Within r²SCAN, an O atom (neighbours Ga at 1.81 Å (which has 4 O), In at 2.14 Å (6 O), In at 2.16 Å (4 O); 2.74 Å from the defect) at an O vacancy holding two H (charge 0; as two H on metals; the missing O was bonded to 2 In, 1 Ga and 1 Zn; nearest metals Zn at 1.9 Å, Ga at 2.1 Å, In at 2.5 Å, In at 3.1 Å and In at 3.6 Å) in amorphous 3:2:1 indium-gallium-zinc oxide (remark: not checked against measurements; a learned potential made the glass; with the core hole its sign may differ) is found to have an initial-state O 1s core-level binding energy shift relative to the O average in the defect-free film of -0.51 eV and an initial-state oxygen 1s core-electron binding energy minus that of the same atom without the defect of -0.65 eV.
[Ga(C₃H₄N₂)(H₂O)₅]³⁺(aq) ⇌ [Ga(C₃H₄N₂)(OH)(H₂O)₄]²⁺(aq) + H⁺(aq) (ligand, in any protonation state: pyrazole) was studied in ωB97M-V/C-PCM//B3LYP-D4 with no outer waters and a literature proton hydration energy (remark: the same calculation in ωB97M-V/SMD missed its lab check), where its pK_a at 25 °C equals -10.6.
Within HSE06 at r2SCAN's lattice, fluorine incorporated on the oxygen sublattice complexed with boron incorporated on the magnesium sublattice in MgO (Fm-3m) (charge state +1, Cs symmetry) is found to have an average B–O bond length over 3 bonds to the defect B of 1.528 Å and a d_min(F–Mg) at the defect of 1.998 Å.
Within HSE, the osmium interstitial in c-Si (ground-state structure at each charge state q) is found to have a relaxation volume of the defect with charge 0 of 1.3 Å^3, a rate of change of formation energy with (001) in-plane biaxial tensile strain at charge 0 of -10 meV/% and a dE_f/dε (uniaxial stress ∥ [110], tensile ε > 0, q = 0) of -5 meV/%.
Within HSE, interstitial H in amorphous In-Ga-O with an In/Ga atomic ratio of 1/2 (4-site average, 1 In and 2 Ga neighboring the hydroxyl O, E_F = E_C, ½H₂ reference) (remark: a learned potential made the glass; not checked against measurements) is found to have a defect formation energy E^f[X^q] for q = +1 of -0.38 eV.
neutral hydrolysis of the B-F bond of [B(OH)F₂-F]⁻ in water (3 further explicit waters, in pure water, dissociative path) was studied in LC-ωPBE-D3(BJ)/SMD//B3LYP-D4 (remark: this method missed its lab check; no saddle was found, so a constrained structure stands in for it; in ωB97M-V/SMD it lies below a neighboring minimum, so is no barrier from that side), where its relative Gibbs energy of TS2 (B-O formation and H transfer, 25 °C, separated reactants = 0) equals 86.7 kJ mol⁻¹.
the gas-phase electron-impact dissociative ionization e + Rh(SiH₃)(CO)₃ → Rh(CO)₃⁺ + SiH₃ + 2e was studied in PBE0-D3(BJ)//ωB97X-D3(BJ) (remark: not checked against measurements), where its thermochemical threshold at 0 K equals 10.30 eV.
Within r²SCAN, the tetragonal (P42/nmc) phase of Hf₀.₅Zr₀.₅O₂ doped with Ga on 6.25% of cation sites, with 1.56% of the O sites vacant for charge compensation (in-plane cell vectors of the polar phase's (111) plane scaled by +2% biaxial strain, own orientation of lowest energy, one special quasi-random Hf₁₅Zr₁₅Ga₂O₆₃ cell) (remark: the same calculation in r2SCAN+rVV10 missed its lab check; the tetragonal cell is distorted, and is tetragonal only on average) is found to have an energy referenced to the polar Pca21 film of 3.3 meV per formula unit.
Within HSE06-D3(BJ)//r2SCAN+rVV10, a full inhibitor layer of 1-octanethiol (bound by OctSH + OH* → C8H17S* + H2O) on a-Al₂O₃ slab with 7.2 surface OH per nm² (supercell area 1.11 nm², surface density 4.5 molecules per nm²) (remark: r2SCAN+rVV10 missed its lab check on layers' densities and losses; one patch of a glass that a learned potential made; the full layer is unfavourable at 200 °C and 100 Pa; the slab has a lower form) is found to have an average reaction energy per molecule of -0.26 eV and a reaction energy for reinstating the most weakly bound molecule in the layer of 0.14 eV.
Within rev-vdW-DF2, the reaction dmbd* + O* → CH3C(CH)C(CH2)CH3* + OH* on Ru(0001) (dmbd: 2,3-dimethylbutadiene) (remark: not checked against measurements) is found to have a reaction energy relative to isolated adsorbed species, without coadsorbate interactions of 0.31 eV.
4H-SiC (P63mc) with Ga on 2.78% of the C sites (1.3×10²¹ cm⁻³) (periodic array of neutral dopants, site beside 4 Si (hexagonal), at the undoped r2SCAN lattice, site symmetry 3m, no spin-orbit coupling) was studied in HSE06 on r2SCAN geometries (remark: not checked against measurements; another form is close in energy, and other methods may prefer it; the valence band edge is ill-defined), where its calculated mean energy of the third-lowest minority-spin impurity band in the gap (above the valence band edge) equals 1.82 eV, its calculated bottom of the third-lowest minority-spin impurity band in the gap (above the valence band edge) equals 1.75 eV, its calculated top of the third-lowest minority-spin impurity band in the gap (above the valence band edge) equals 2.06 eV, its filling of the third-lowest minority-spin impurity band in the gap equals 25 %, its share on Ga of the third-lowest minority-spin impurity band in the gap equals 31 % and its share on Ga's neighbors of the third-lowest minority-spin impurity band in the gap equals 26 %.
An O atom (bonded to 2 In and 1 Ga; to 3 In and 1 Ga without the defect; 1.72 Å from the defect) at interstitial H (charge +1; as a hydroxyl; nearest metals In at 2.4 Å, In at 2.8 Å, In at 2.8 Å, In at 2.9 Å and Ga at 3.0 Å) in amorphous 4:1:1 indium-gallium-zinc oxide was studied in r²SCAN (remark: not checked against measurements; a learned potential made the glass; without the cell's charged background, about 0.2 eV higher per unit of positive charge; with the core hole its sign may differ), where its initial-state O 1s core-level binding energy shift relative to the O average in the defect-free film equals 0.08 eV and its initial-state oxygen 1s core-electron binding energy minus that of the same atom without the defect equals 0.02 eV.
Within r2SCAN+rVV10, rutile TiO₂ with 1 Ti replaced by Ca and 2 by Ta in a supercell of 16 formula units (energetically most favorable arrangement found, stress-free (P1), referred to the ideal rutile cell with a ≤ b) (remark: not checked against measurements; the rutile cell can't hold a distortion that may lower it; functionals disagree on how polar it is; undoped rutile TiO2 comes out much too soft; includes local shifts around the defects) is found to have a mean polar off-centring of titanium along the a axis of 0.027 Å, an average polar displacement of Ti along b of 0.025 Å and an average polar displacement of Ti along c of 0.029 Å.
gaseous SiCl4(PMe3) (name: tetrachloro(trimethylphosphine)silicon) was studied in binary-encounter-Bethe (BEB) theory on Hartree-Fock orbitals with an ωB97M-V threshold (remark: not checked against measurements), where its total ionization cross section at an incident electron energy of 70 eV equals 26.5 Å², its total ionization cross section at an incident electron energy of 100 eV equals 25.5 Å², its total ionization cross section at an incident electron energy of 200 eV equals 19.7 Å², its total ionization cross section at an incident electron energy of 500 eV equals 11.3 Å² and its total ionization cross section at an incident electron energy of 1000 eV equals 6.80 Å².
Within r²SCAN, WSi₂ (I4/mmm) (C11b phase, tensile loading in the [100] direction at a fixed hydrostatic pressure of −2 GPa, remaining stresses relaxed, stress and strain measured from the hydrostatically loaded crystal) is found to have an enthalpy per atom at 1% tensile strain relative to zero strain of 1.7 meV atom⁻¹, an enthalpy per atom at 2.5% tensile strain relative to zero strain of 10.3 meV atom⁻¹, an enthalpy per atom at 5% tensile strain relative to zero strain of 39.1 meV atom⁻¹, an enthalpy per atom at 7.5% tensile strain relative to zero strain of 83.4 meV atom⁻¹, an enthalpy per atom at 10% tensile strain relative to zero strain of 140.8 meV atom⁻¹ and an enthalpy per atom at 12.5% tensile strain relative to zero strain of 209.3 meV atom⁻¹.
A freestanding NW (wire axis ∥ [110], D = 1.09 nm) of Nb (Im-3m) (periodic cell containing 24 atoms) was studied in PBEsol on rescaled r2SCAN geometries (remark: not checked against measurements), where its excess energy with respect to bulk at 0 K equals 1.063 eV per atom and its excess energy per unit nominal surface area at 0 K equals 2.59 J/m².
Within r²SCAN, phosphorus incorporated on the silicon sublattice complexed with nitrogen incorporated on the oxygen sublattice in alpha-quartz SiO₂ (ground-state structure at each charge state q) (remark: not checked against measurements) is found to have an ε(0/+) − E_v of 0.87 eV, a pressure coefficient of ε(+1/0) − E_V of 21 meV/GPa and a pressure coefficient of E_C − ε(+1/0) of 72 meV/GPa.
Within PBE0-D3(BJ)/SMD//B3LYP-D4, Sn-O bond breaking by HF₂⁻(aq) in SnO₂ modeled as a Sn(OH)₃-OSn(OH)₃ cluster (3 added explicit waters, c(etchant) = 1 mol/L, via initial addition of the new group to the metal) (remark: this method missed its lab check; includes the metal's uptake of water; the metal may hold too few waters; forms with a further bridge, which can be much lower, were left out) is found to have a ΔG(separated reactants → product complex) at 25 °C of -85.8 kJ mol⁻¹.
A surface N atom (bonded to H and 2 Si; 0.3 Å below the adsorbate-free surface's top heavy atom) beside reacted PH3 (split into PH2 (on Si) and H (on N)) on bare (0001) β-Si₃N₄ (at a coverage of 0.67/nm²) was studied in HSE06 ΔSCF on r2SCAN+rVV10 geometries (remark: its lab check passed, but had no case like this; the surface is metastable, as it has a lower form; other products may be lower), where its E_B(N 1s) (adsorbate-free surface E_vac = 0, calibrated to one experimental line) equals 404.13 eV and its N 1s chemical shift referenced to the substrate's own N 1s line equals 1.47 eV.
Within RPBE on rescaled r2SCAN geometries, the oxygen interstitial in TiSi₂ (Fddd) (other low-energy O position, CN = 2 (Si), 1.26 Å to the nearest regular Si lattice site) (remark: not checked against measurements) is found to have a ΔE without ZPE vs. the lowest-energy r2SCAN site (O next to 2 Si and 1 Ti) of 0.07 eV.
Within PW6B95-D3(BJ)//ωB97X-D3(BJ), an intermediate of the gas-phase ligand exchange Ru(EtCp)(dmpd) + AlH3 → RuH(dmpd) + AlH2(EtCp) (singlet, with both the old and the new bonds; dmpd: 2,4-dimethylpentadienyl) (remark: not checked against measurements) is found to have a ΔH_298 with respect to the isolated reactants of -52.9 kJ mol⁻¹.
layer-ordered wurtzite ZnO with Mg on 50% of cation sites, all in every second (0001) cation layer (relaxed lattice, Zn₂₄Mg₂₄O₄₈ simulation cell) was studied in r2SCAN+rVV10, where its volume/cation equals 23.43 Å^3, its c/a equals 1.570 and its average internal structural parameter u equals 0.3871.
a freestanding (001)-oriented Hf₀.₅Zr₀.₅O₂ thin film 6 cation layers thick, cut from the ferroelectric orthorhombic Pca2_1 phase (c-axis polarization, Hf and Zr occupying alternate planes, 1×2 lateral cell, adsorbed F⁻ on the positive face and F on O sites on the negative face, each at a coverage of 3 per 53 Å²) was studied in HSE06 on r2SCAN+rVV10 geometries (remark: not checked against measurements; it may have no barrier to the lower form; only metastable; the k-mesh can miss a band edge), where its ionization potential E_vac − E_VBM at the positively polarized surface equals 8.23 eV, its E_vac − E_VBM at the negative polar surface equals 8.34 eV, its χ (P⁺ surface) equals 2.77 eV, its EA (negative polar face) equals 2.88 eV and its calculated E_g (counting any surface states) equals 5.46 eV.
the reaction AlClI2* → AlI2* + Cl* on Al-terminated Al3Ta(110) was studied in optB88-vdW//rev-vdW-DF2 (remark: the same calculation in rev-vdW-DF2 missed its lab check; no saddle was found on the path; the top lies below the separated reactants or products), where its E_max(proposed path) − E(adsorbed reactant) equals 0.33 eV and its E_a,app along the proposed path (gas-phase reactant as reference) equals -2.20 eV.